Formula	Case	Theory	Remark	Result
clean (111) facet of Cu	dimethylbis(methylcyclopentadienyl)hafnium adsorbed, 1.48 nm² slab cell, gas phase at 10 Pa	transition-state theory on optB88-vdW//r2SCAN+rVV10	not checked against measurements	base-10 logarithm of the equilibrium fractional coverage of the intact adsorbate at 250 °C, without reactions -3.6
bare Ru(0001)	reaction Hf(MeCp)2Me2 → C14H19Hf* + H* (by C-H scission; Hf(MeCp)2Me2 = dimethylbis(methylcyclopentadienyl)hafnium) at a full inhibitor layer of aniline (bound by aniline → C6H6N* + ½ H2; 1.9 per nm²), less one molecule per cell,, 1.57 nm² cell	rev-vdW-DF2//r2SCAN+rVV10	not checked against measurements	transition-state energy referenced to the reactants at infinite separation -1.21 eV; change in transition-state energy due to the inhibitor (inhibited − uninhibited, most favorable site on each) 0.89 eV; reaction energy from the separated reactants to the adsorbed products -1.44 eV
clean TiN(100) surface	reaction [C3H4F3S]* + MoCl5 → Cl* + [C3H4F3S]MoCl4 at a full inhibitor layer of CF3C2H4SH (bound by CF3C2H4SH → C3H4SF3* + ½ H2; 5.6 per nm²), less one molecule per cell,, 1.78 nm² slab cell, gas phase at 10 Pa	transition-state theory on r2SCAN+rVV10	not checked against measurements; from a constrained structure, not a true saddle; in the adsorbed product the ligand only bridges to the surface; its electronic state is in doubt; other bonds change too; the top may be a constrained point on the way into the layer; with estimated vibrations	log10 of the site-normalized net reaction rate in s⁻¹ at 250 °C, with competing channels neglected -7.4; log10 of the site-normalized net reaction rate in s⁻¹ at 400 °C, with competing channels neglected -6.2; log10 of the site-normalized net reaction rate in s⁻¹ at 550 °C, with competing channels neglected -5.4
non-crystalline HfO2 with 6.7 surface OH groups per square nanometer	reaction O-H* + Hf(OiPr)4 → O-Hf(OiPr)3* + iPrOH (Hf(OiPr)4 = tetraisopropoxohafnium) at a full inhibitor layer of aniline (bound by aniline + OH* → C6H6N* + H2O; 4.2 per nm²), less one molecule per cell,, 1.19 nm² slab cell, gas phase at 10 Pa	transition-state theory on rev-vdW-DF2//r2SCAN+rVV10	not checked against measurements; a surface atom is drawn up, over an unknown barrier; crowded by its periodic images; from a constrained structure, not a true saddle; one patch of a glass that a learned potential made; the true top may be higher; with estimated vibrations	log10 of the site-normalized net reaction rate in s⁻¹ at 150 °C, with competing channels neglected -6.9; log10 of the site-normalized net reaction rate in s⁻¹ at 250 °C, with competing channels neglected -6.9; log10 of the site-normalized net reaction rate in s⁻¹ at 350 °C, with competing channels neglected -6.8
amorphous MoO3 with 4.1 × 10¹⁴ OH/cm² (model of Mo native oxide)	reaction Ru(PhEt)(Et-chd) → Ru(PhEt)* + Et-chd (Ru(PhEt)(Et-chd) = (1-ethyl-1,4-cyclohexadiene)(ethylbenzene)ruthenium), supercell area of 1.46 nm²	HSE06-D3(BJ)//r2SCAN+rVV10	r2SCAN+rVV10 missed its lab check on barriers; a lower path may exist; from a constrained structure, not a true saddle; its electronic state is in doubt; one patch of a glass that a learned potential made	activation barrier from the adsorbed state 0.98 eV; transition-state energy referenced to the reactants at infinite separation -1.21 eV
bare W(110)	reaction [C6H5N]H* + LaCp3 → [C6H5N]La(C5H5)2* + CpH (LaCp3 = tris(cyclopentadienyl)lanthanum) at a full inhibitor layer of aniline (bound by aniline → C6H6N* + ½ H2; 2.7 per nm²), 1.48 nm² cell	optB88-vdW//r2SCAN+rVV10	not checked against measurements	transition-state energy referenced to the reactants at infinite separation 0.27 eV; activation barrier from the adsorbed state 1.60 eV; reaction energy from the separated reactants to the adsorbed products -0.36 eV; reaction energy including product desorption, relative to the separated reactants 0.39 eV
(0001) surface of wurtzite CoO bearing 5.7 bridging OH groups per square nanometre, representing cobalt native oxide	bis(ethylcyclopentadienyl)ruthenium adsorbed on a full inhibitor layer of 3-hexyne (bound by hexyne + H* → C6H11*; 2.8 per nm²), less one molecule per cell,, supercell area of 1.40 nm²	transition-state theory on r2SCAN+rVV10	not checked against measurements; with estimated vibrations	Arrhenius activation energy for molecular desorption (250 °C) 0.82 eV; log10 of the attempt frequency for molecular desorption in s⁻¹ at 250 °C 18.2; log10 of the molecular desorption rate constant in s⁻¹ at 150 °C 8.5; log10 of the molecular desorption rate constant in s⁻¹ at 250 °C 10.4; log10 of the molecular desorption rate constant in s⁻¹ at 350 °C 11.6
methylated amorphous SiO2 (a model of SiOCH), with 2.8 Si-CH3 and 1.4 OH per nm², carrying the product of O-H* + CoCp2 → O-Co(C5H5)* + CpH	reaction Co(C5H5)* + H2 → CoH* + CpH, supercell area of 1.45 nm²	r2SCAN+rVV10	one patch of a glass that a learned potential made; the precursor's own reaction is doubtful; the slab may have a lower form	dTS(H–C) of the bond formed in the reaction 1.46 Å; dTS(Co–H) of the bond formed in the reaction 1.45 Å; interatomic H–H distance at the TS for a bond that breaks 2.02 Å; Co-C interatomic distance at the TS geometry (min. of 5 bonds broken in the reaction) 2.04 Å; longest of the 5 scissile Co–C bond lengths in the TS geometry 2.14 Å; lower bound on the imaginary frequency along the reaction coordinate at the transition state 613 1/cm
amorphous Al2O3 with 7.2 F per nm²	reaction Ru(dmbd)(CO)3 → Ru(dmbd)(CO)2* + CO (Ru(dmbd)(CO)3 = tricarbonyl(2,3-dimethylbutadiene)ruthenium), 1.11 nm² cell, gas at 10 Pa	transition-state theory on r2SCAN+rVV10	not checked against measurements; one patch of a glass that a learned potential made; the slab has a lower form	Arrhenius activation energy for desorption of the gaseous product at 250 °C 0.11 eV; lg(A/s⁻¹), desorption of the gaseous product, T = 250 °C 13.9; log10 k_des (k_des in s⁻¹) for the gaseous product at 250 °C 12.9
(3 OH + 1 H2O) per 4 top Ga atoms on GaN(0001)	reaction O-H* + Hf(NMe2)4 → O-Hf(NMe2)3* + HNMe2 (with further changes of bonds; Hf(NMe2)4 = tetrakis(dimethylamido)hafnium), supercell area of 1.05 nm²	r2SCAN+rVV10	not checked against measurements; other bonds change too; the polar slab has an unscreened field; the slab has a lower form	reaction energy including product desorption, relative to the separated reactants -4.04 eV
native-oxide model for ruthenium consisting of a disordered RuO2 layer on Ru(0001) with 3.8 OH per square nanometre	reaction Ru(EtCp)2 → C14H17Ru* + H* (by C-H scission; Ru(EtCp)2 = bis(ethylcyclopentadienyl)ruthenium) at a full inhibitor layer of acetic acid (bound by AcOH + OH* → C2H3O2* + H2O; 3.8 per nm²), 1.57 nm² slab cell, gas phase at 10 Pa	transition-state theory on rev-vdW-DF2//r2SCAN+rVV10	not checked against measurements; an unconfirmed saddle; its electronic state is in doubt; one patch of a glass that a learned potential made; the product can fall back, so it assumes a further step that takes 1 s; with estimated vibrations	log10 of the site-normalized net reaction rate in s⁻¹ at 150 °C, with competing channels neglected -17.4; log10 of the site-normalized net reaction rate in s⁻¹ at 250 °C, with competing channels neglected -16.9; log10 of the site-normalized net reaction rate in s⁻¹ at 350 °C, with competing channels neglected -16.5